Simulation summary

WC predicts that Rh6FeIr [P-6m2, no. 187] (superlattice period 1 + 1) has a near-Fermi-level density of states (DOS, window half-width ≈ 0.4 eV) of 1.221 states/eV per atom, a spin polarization P close to the Fermi level of 12.50 % and a largest atomic spin magnetic moment of 3.102 μB.
HSE06 hybrid DFT gives cobalt monosilicide [Pnma, no. 62] a near-Fermi-level density of states (DOS, window half-width ≈ 0.4 eV) of 0.220 states/eV per atom.